O atom loss from gas-phase MoO₂S⁻ to give MoOS⁻ by ωB97M-V//ωB97X-D3(BJ) (remark: not checked against measurements; unsure, as CCSD(T) disagrees) => fragmentation energy at 0 K 6.73 eV